## BaF$_{3}$Li in Pm$\bar{3}$m, pressure: 4 GPa
PET-OMat-S (machine-learned potential) results
mean lattice thermal conductivity at 300 K: 3.318 W/(m K)
mean lattice thermal conductivity at 300 K with a single isotope of each element: 3.336 W/(m K)